Simulation summary

Calculations on the reaction O-SiMe2(NMe2)* + H2O2 → O-SiMe2(OOH)* + HNMe2 (co-reactant's ligand exchange; following O-H* + SiMe2(NMe2)2 → O-SiMe2(NMe2)* + HNMe2; the grafted Si is bonded to one O of the surface) on α-cristobalite SiO2(101) with 4.9 single silanols per nm² (1.63 nm² cell) with ωB97M-V//r²SCAN+rVV10 (remark: not checked against measurements) yield an adsorption energy before reaction (negative if bound) of -0.69 eV, a reaction energy (from the separated reactants to the separated products) of -0.32 eV, a reaction energy (from the separated reactants to the separated products, at the best site found) of -0.40 eV, a reaction energy (from the separated reactants to the adsorbed products, before desorption) of -1.23 eV and a desorption energy of the gaseous product of 0.90 eV.

Calculations on the reaction Ga(C2H5)3(g) → Ga(C2H5)2* + C2H5* (dissociative adsorption) at the two atoms of one dimer (bare Si and bare Si) on otherwise H-terminated Si(001)-(2×1) (2.36 nm² supercell) with r²SCAN+rVV10 (remark: not checked against measurements) yield an adsorption energy before reaction (negative if bound) of -1.18 eV and a reaction energy (from the separated reactants to the product) of -3.16 eV.